Calculated properties

## aluminum-doped wurtzite Zn0.67Mg0.33O (8.33% of the cation sites) with 4.17% compensating cation vacancies, stress-free, one quasi-random Zn26Mg16Al4O48 cell, uniform polarization reversal through the layered hexagonal structure
HSE06 on r2SCAN+rVV10 geometries results
theoretical band gap (at the transition state): 3.2 eV

## wurtzite CdS (P63mc), Au on Cd's site, in the growth that favours it most, with chemical potentials relative to the elements of 0 eV for Au and -1.39 eV for Cd
r2SCAN+rVV10 with HSE06 band edges results
remark: not checked against measurements
formation energy with Fermi level at valence band top (charge +2): 1.37 eV
formation energy with Fermi level at valence band top (charge -1): 2.42 eV
formation energy with Fermi level in mid gap: 1.31 eV

## AlHF2/Pt(111)
detailed balance with unit sticking on r2SCAN+rVV10//rev-vdW-DF2 results
remark: the same calculation in rev-vdW-DF2 missed its lab check on binding energies
log10 of the desorption rate constant in s⁻¹ (200 °C): 2.9
log10 of the desorption rate constant in s⁻¹ (300 °C): 5.1
log10 of the desorption rate constant in s⁻¹ (400 °C): 6.6

## homogeneous gas-phase abstraction Al(CH3CH(CH3)O)(CH3)2 + H ⟶ Al(CH3C(CH3)O)(CH3)2 + H2
ωB97M-V//ωB97X-D3(BJ) results
reaction enthalpy at 298 K: -45.5 kJ/mol
Gibbs energy of reaction at 100 °C and 1 bar: -53.9 kJ/mol
Gibbs energy of reaction at 200 °C and 1 bar: -56.4 kJ/mol
Gibbs energy of reaction at 300 °C and 1 bar: -59.1 kJ/mol
Gibbs energy of reaction at 400 °C and 1 bar: -61.8 kJ/mol

## the reactant complex of the gas-phase protolysis Ru(CH3)Cp(CO)2 + HCOOH → Ru(HCOO)(CH3)(CO)2 + CpH, singlet
r2SCAN-D4//ωB97X-D3(BJ) results
remark: not checked against measurements
enthalpy at 298 K relative to the separated reactants: -24.2 kJ/mol

## amorphous-phase Ga2O3, O atom (of a hydroxyl; neighbours Ga at 1.87 Å (which has 4 O), Ga at 1.96 Å (5 O); H at 0.986 Å; 0.99 Å from the defect) at interstitial H (charge -1; as a hydroxyl; nearest metals Ga at 2.5 Å, Ga at 2.5 Å, Ga at 2.7 Å, Ga at 2.9 Å and Ga at 3.1 Å)
DFT (r2SCAN) results
remark: not checked against measurements; a learned potential made the glass; metals trap two of the electrons; without the cell's charged background, about 0.2 eV higher per unit of positive charge; with the core hole its sign may differ
initial-state O 1s binding-energy shift (relative to its element's mean in the defect-free film): 0.91 eV
initial-state O 1s binding-energy shift (relative to the same atom without the defect): 1.45 eV

## gaseous WH2Cl2, name: dichlorodihydridotungsten
binary-encounter-Bethe (BEB) theory on G0W0 levels//ωB97X-D3(BJ) results
remark: not checked against measurements
peak total electron-impact ionization cross section: 13.1 Å²
electron energy at the peak of the ionization cross section: 67 eV

## Sb2Te3, recoiling Te atom, tetradymite structure, bonded to 3 Sb, 140-atom cell at 0 K, at r2SCAN+rVV10's lattice, kicked along [0.93 -1 0.07 -0.01], 36° from pointing at a bonded neighbour, on a line that passes 1.8 Å from the Sb atom 2.4 Å ahead, one trajectory after a recoil of 8.29 eV
r2SCAN molecular dynamics results
time of the highest potential energy: 177.8 fs
distance of the struck atom from its site (at the highest potential energy): 3.22 Å
closest Sb-Sb approach in the cell: 3.36 Å
closest Sb-Te approach in the cell: 2.33 Å
closest Te-Te approach in the cell: 2.62 Å

## an extra Ge atom in amorphous Si2N2O, charge 0, mean over cells
PBEsol on r2SCAN geometries results
remark: not checked against measurements; a learned potential made the glass; a lower path may be missing; the guest binds to a flaw of the glass in some cells
barrier to migrate 10 Å from its lowest site: 3.26 eV

## thermal ALD of NiSi on Ni/Si-terminated NiSi(010) (axes b < a < c) from Ni(CH2CHCH2)2, then SiH4, then H2, doses: 10 Pa for 2 s then 100 Pa for 10 s then 100 Pa for 10 s, with 5 s purges
a mean-field microkinetic model on RPBE//rev-vdW-DF2 (worse than guessing on published processes) results
remark: this model missed its lab check; growth from the precursor alone may be false; the precursor already loosens a ligand as it lands; the model has no sink for the precursor's carbon, so any that stays limits growth; no sign that the precursor is stable; saturation is unsure, as dense layers rebuild the surface
highest temperature of the ALD window (scanned from 50 to 400 °C): 75 °C

## Ti5Si3 (pentatitanium trisilicide) (P6_3/mcm, No. 193), Hf diffusion via vacancies, on Ti's site, paired with a vacancy of Ti, rich limits set by the pure elements or spontaneous vacancies, ignoring other compounds
PBEsol on r2SCAN geometries results
remark: the same calculation in r2SCAN missed its lab check; a structure wasn't relaxed in its final electronic state; diffusion in real samples may be far faster
activation energy of diffusion with equilibrium vacancies (Ti-rich): 5.87 eV
activation energy of diffusion with equilibrium vacancies (Si-rich): 4.53 eV

## bare zinc-blende ZnS(110), Cl atom (bonded to Hf; one of 2 alike) of intact adsorbed HfCl4, coverage 0.82 per nm²
HSE06 ΔSCF on r2SCAN+rVV10 geometries results
remark: not checked against measurements
core-level Cl 2p3/2 binding-energy shift (relative to Cl bonded to Hf in gaseous HfCl4): -1.97 eV

## Pt(MeCp)Me3 adsorbed on bare In0.5Ga0.5As(110), coverage 0.69 per nm², intact
r2SCAN+rVV10 results
remark: partly dissociated, with a bond stretched by over 18%; the alloy is an ordered stand-in
net Bader charge on the adsorbate: -0.22 e
vacuum level shift on adsorption: -0.38 eV

## single In adatom on α-cristobalite SiO2(101) with 2.4 OSiMe3 and 2.4 OH per nm², unreacted with the surface
HSE06+D3(BJ)//r2SCAN+rVV10 results
remark: the same calculation in r2SCAN+rVV10 missed its lab check; an atom lies within the surface
binding energy against the free atom (positive if bound): 0.83 eV

## amorphous multicomponent oxide with In, Ga and Zn cations in a mole ratio of 1:2:1, O atom (bonded to 2 In and 2 Ga; 3.63 Å from the defect) at an O vacancy (charge +2; the missing O was bonded to 2 In, 1 Ga and 1 Zn; nearest metals In at 2.3 Å, In at 2.5 Å, Ga at 2.5 Å, Zn at 2.5 Å and In at 3.3 Å)
DFT (r2SCAN) results
remark: such values missed their lab check; a learned potential made the glass
quadrupole coupling C_Q of ¹⁷O: 2.18 MHz
field-gradient asymmetry η: 0.82

## perovskite BaZrO3 with 1 N_O and 1 F_O substitutions in 8 formula units, lowest arrangement found, stress-free, space group Pmm2, pseudocubic axes a ≤ b ≤ c, single domain at 0 K and fixed strain
DFT (LDA) results
remark: the same calculation in r2SCAN+rVV10 missed its lab check; its symmetry isn't settled
mean static permittivity: 45.3
static permittivity along a: 45.4
static permittivity along b: 42.1
static permittivity along c: 48.4

## aqueous species Fe(C2H8N2)3³⁺, octahedral, doublet, ligand bound by 6 amine N; ligand, in any protonation state: ethylenediamine
B3LYP-D4/C-PCM with no outer waters results
N-H bond length of the most positive H: 1.026 Å
zero-point energy: 930.4 kJ/mol
coordination number of Fe: 6

## gaseous ReI3, name: rhenium triiodide
G0W0@ωB97X-D3(BJ)//ωB97X-D3(BJ) results
remark: not checked against measurements
binding energy of occupied level 13 (counted from the highest, with levels of like energy grouped): 11.2 eV
binding energy of occupied level 14 (counted from the highest, with levels of like energy grouped): 11.6 eV
binding energy of occupied level 15 (counted from the highest, with levels of like energy grouped): 11.6 eV
binding energy of occupied level 16 (counted from the highest, with levels of like energy grouped): 11.9 eV
binding energy of occupied level 17 (counted from the highest, with levels of like energy grouped): 12.2 eV
binding energy of occupied level 18 (counted from the highest, with levels of like energy grouped): 12.4 eV

## gas-phase ion-pair formation e⁻ + TeCl(OSiMe3) → Te(OSiMe3)⁺ + Cl⁻ + e⁻
ωB97M-V//ωB97X-D3(BJ) results
remark: not checked against measurements
thermochemical threshold energy at 0 K: 7.03 eV

## amorphous multicomponent oxide with In, Ga and Zn cations in a mole ratio of 10:1:1, Ga atom (bonded to 5 O; 3.02 Å from the defect) at an O vacancy (charge +2; the missing O was bonded to 2 In and 1 Zn; nearest metals Zn at 2.2 Å, In at 2.3 Å, In at 2.9 Å, Ga at 3.0 Å and In at 3.6 Å)
DFT (r2SCAN) results
remark: not checked against measurements; a learned potential made the glass; without the cell's charged background, about 0.2 eV higher per unit of positive charge; with the core hole its sign may differ
initial-state Ga 1s binding-energy shift (relative to its element's mean in the defect-free film): -0.15 eV
initial-state Ga 1s binding-energy shift (relative to the same atom without the defect): -0.05 eV

## non-crystalline In-Zn oxide of metal composition In:Zn = 1:2, Zn atom (bonded to 4 O; 2.88 Å from the defect) at an O vacancy holding one H (charge -1; as H on metal; the missing O was bonded to 2 In and 2 Zn; nearest metals Zn at 1.9 Å, In at 2.1 Å, Zn at 2.4 Å, In at 2.5 Å and Zn at 2.9 Å)
DFT (r2SCAN) results
remark: such values missed their lab check; a learned potential made the glass; it may ionize in a larger cell; metals trap two of the electrons, and in HSE06 such forms are almost never as stable as charge +1; includes a lasting rearrangement of the glass
quadrupole coupling C_Q of ⁶⁷Zn: 20.8 MHz
field-gradient asymmetry η: 0.35

## clean TiO2 anatase (101), ordered monolayer of the thiol C11H25NS (R-SH → RS* + H*, R = 11-aminoundecyl, H* on a surface anion), 2.58 molecules per nm², 1 per cell
BEEF-vdW on rev-vdW-DF2 geometries results
remark: this kind of calculation missed its lab check; such changes were mostly too negative; protons moved, so the layer isn't quite the equation's product
change in work function on coating (the step in the vacuum level, with no band bending): -1.07 eV

## Bi2 cluster adsorbed on clean InP(110), lowest flat-lying form
r2SCAN+rVV10 results
shortest Bi-Bi distance within the cluster: 2.97 Å
shortest distance to a surface P atom: 2.77 Å
net Bader charge on the cluster: 0.23 e
net Hirshfeld spin moment on the cluster: 0.0 μB
adhesion energy against the free cluster frozen in this shape (positive if bound): 2.30 eV

## diamond cubic silicon, Bi(Si)-Te(Si) pair, net spin 1 μB at charge +2 and 0 μB at charge +1
HISS results
remark: one charge is never the lowest (negative U); it has rearranged away from the named sites; the pair isn't bound at some charges; other motions may carry the capture; one vibration describes it poorly; such barriers missed their lab check, and real ones can be far lower
Marcus capture barrier (electron capture at charge +2): 0.20 eV